Calculated properties

When an ordered monolayer of the sulfonic acid C4H10O3S (R-SO3H → RSO3* + ½ H2, R = butyl) on pristine (100) face of TiN (areal density 4.48 nm⁻², 2-molecule supercell) is calculated with rev-vdW-DF2 (remark: this kind of calculation missed its lab check; such changes were mostly too negative), the work function shift ΔΦ on coating is 1.03 eV.

We ran rev-vdW-DF2//r2SCAN+rVV10 on the reaction Al(TMEDA)* + 3 F* → Al vacancy + AlF3(TMEDA)(g) (TMEDA = tetramethylethylenediamine) at a top Al atom (originally bonded to 5 F) on (11-20)-oriented α-AlF3 (periodic surface cell, 1.39 nm² in area) (remark: not checked against measurements) and found that its E_des(etch product) is 4.21 eV.

We ran DFT-LDA on layered hexagonal Al0.67Sc0.33N alloyed with Mg and Ti (4.17% and 4.17% of the cation sublattice, respectively), flat layers imposed (no applied stress, one SQS realization with cell contents Al28Sc16Ti2Mg2N48) (remark: not checked against measurements) and found that its cell parameter a is 3.426 Å and its unit-cell parameter c is 4.236 Å.

When SiMe3(NMe2) adsorbed on AlN(0001), with OH on three in four of the top Al atoms and H2O on the rest (1.00 intact molecules per nm²) is calculated with HSE06-D3//r2SCAN+rVV10 (remark: not checked against measurements; the slab has an unscreened polarization field; the surface is metastable, as it has a lower form), the E_slab+ads − E_slab − E_ads,free is -0.69 eV.

When the reaction NiCp(NO)* → Ni(Cp)* + NO* on Ni/Si-terminated NiSi(111) precovered with 2.6 N(CH3)2 per nm² (slab area 1.16 × 10⁻¹⁴ cm² per cell) is calculated with rev-vdW-DF2 (remark: the layer rearranges into a higher form than its reference, and a lower one may exist), the transition-state Ni–N bond length for the bond being broken is 2.41 Å, the magnitude of the TS imaginary frequency with the slab atoms held fixed is 162 cm⁻¹, the q_Bader(ads) at the TS is -2.00 e and the ZPE correction to the forward barrier is -0.04 eV.

When an O atom (in OH; bonded to H, and to Pd of the surface; accepting an H bond from O) of reacted H2O2 (split into 2 × OH (on Pd)) on clean Pd(111) surface (surface concentration Γ = 0.95 nm⁻²) is calculated with RPBE ΔSCF on r2SCAN+rVV10 geometries (remark: other products may be lower), the O 1s BE (vs. EF, one-point calibration to experiment) is 529.55 eV.

When an O atom (neighbours Ga at 1.83 Å (which has 4 O), Zn at 1.92 Å (4 O), Zn at 2.03 Å (4 O), Zn at 2.14 Å (3 O); 2.46 Å from the defect) at an O vacancy (charge 0; the missing O was bonded to 1 Ga and 2 Zn; nearest metals Zn at 1.6 Å, Zn at 1.6 Å, Ga at 2.4 Å, Zn at 2.7 Å and Zn at 2.8 Å) in a-Ga-Zn-O (cation ratio Ga:Zn = 1:5) (broadening width 1 eV, energies corrected to reproduce the experimental peak in ZnO) is calculated with r2SCAN with half a core hole (remark: such values missed their lab check; a learned potential made the glass), the O K-edge absorption threshold (taken at a cross-section of 0.25 Mb) is 532.36 eV, the center of gravity of the O K-edge absorption from 528 to 548 eV is 538.97 eV and the O K-edge NEXAFS peak energy (sole peak) is 536.6 eV.

When the aqueous oxidation of the Si-H bond of Si(SiH3)3-H (a cluster model of silicon) by HO2⁻ (6 further explicit waters, etchant at 1 mol/L, one-step oxidation) is calculated with LC-ωPBE-D3(BJ)/SMD//B3LYP-D4 (remark: this method missed its lab check; the change with temperature is unreliable), the log₁₀(k_TST/s⁻¹) per bond (80 °C, [etchant] = 1 M) is -8.0.

When randomly placed Ag atoms on Cu sites in Cu [Fm-3m] (12.0 per 100 lattice sites, atoms at rest, averaged over directions) is calculated with LDA + Kubo-Greenwood on PBEsol geometries, the residual electrical resistivity is 0.95 μΩ·cm and the ρ_res/c (c = defect concentration) is 0.079 μΩ cm per % of sites.

When a C atom (bonded to 2 H, N and C) of intact adsorbed HNEtMe on clean Ir(111) surface (surface concentration Γ = 0.98 nm⁻²) is calculated with r2SCAN+rVV10, the bond distance R(C–H) is 1.10 Å, the bond distance R(C–N) is 1.49 Å, the bond distance R(C–C) is 1.51 Å and the vertical distance above the highest heavy atom of the adsorbate-free surface is 3.0 Å.

We ran HSE06+D3(BJ)//r2SCAN+rVV10 on a 2-atom Mn cluster on the bare InP(110) surface (most stable configuration found, no reaction with the surface) (remark: the same calculation in r2SCAN+rVV10 missed its lab check; an atom lies within the surface; a much lower form may have been missed; rests on an intact structure that is metastable against reacting with the surface; the heaped form may be barely stable, or a saddle) and found that its per-atom atomization energy of the supported cluster, to free atoms and the bare surface is 2.16 eV.

When hafnium incorporated on the silicon sublattice adjacent to fluorine incorporated on the oxygen sublattice in low quartz (O2Si) (charge state 0, total spin 1/2, approximate point group C1) is calculated with DD-PBE0 on HSE06 geometries (remark: this charge is never the stable one), the sum of F atomic spin populations is 0.13 electrons, the sum of Hf atomic spin populations is 0.15 electrons, the sum of O atomic spin populations is 0.23 electrons and the sum of Si atomic spin populations is 0.49 electrons.

We ran DD-RSH-CAM on lithium incorporated on the germanium sublattice in cristobalite-like GeSe2 [No. 122] (remark: this charge state isn't settled) and found that its dNN(Li–Se) at q = -1 is 2.40 Å, its displacement of Li from the lattice site in charge state -1 is 1.81 Å, its dNN(Li–Se) at q = -3 is 2.47 Å and its displacement of Li from the lattice site in charge state -3 is 0.03 Å.

We ran DD-PBE0 on HSE06 geometries on silicon incorporated on the arsenic sublattice adjacent to oxygen incorporated on the arsenic sublattice in AsGa (charge state -1, total spin 1/2, approximate point group C1) (remark: this charge is never the stable one) and found that its sum of As atomic spin populations is 0.32 electrons, its sum of Ga atomic spin populations is 0.58 electrons, its sum of O atomic spin populations is 0.08 electrons and its sum of Si atomic spin populations is 0.01 electrons.

When an In atom (bonded to 5 O; to 6 O without the defect; 3.87 Å from the defect) at interstitial H (charge +1; as a hydroxyl; nearest metals Ga at 2.4 Å, In at 2.6 Å, Ga at 2.7 Å, Ga at 3.1 Å and Ga at 3.2 Å) in amorphous In-Ga-Zn oxide (In:Ga:Zn = 3:2:1) is calculated with r2SCAN meta-GGA (remark: not checked against measurements; a learned potential made the glass; includes a lasting rearrangement of the glass; without the cell's charged background, about 0.2 eV higher per unit of positive charge; with the core hole its sign may differ), the In 1s BE shift (initial state only) vs. mean In BE of the defect-free film is 0.30 eV and the ΔEB(In 1s, initial state) with respect to the same site in the defect-free cell is 0.08 eV.

When the reaction Co(iPr-dad)2* → Co(CH3CH(CH3)NCHCNCH(CH3)CH3)(iPr-dad)* + H* on Co/Si-terminated CoSi(100) precovered with 5.1 Cl per nm² (1.56 nm² cell, iPr-dad: 1,4-diisopropyl-1,4-diazabutadiene) is calculated with harmonic transition-state theory on r2SCAN+rVV10//rev-vdW-DF2 (remark: the same calculation in rev-vdW-DF2 missed its lab check on clean surfaces' barriers; the energy of spin polarization is rev-vdW-DF2's; the barrier may be far too high, as the path may not begin at the reactant's lowest pose; the slab's lower magnetic state isn't used; may be too fast, as any rise to the separated fragments isn't counted), the log10(kf/s⁻¹) at 200 °C is 6.2, the log10(kf/s⁻¹) at 300 °C is 7.3 and the log10(kf/s⁻¹) at 400 °C is 8.1.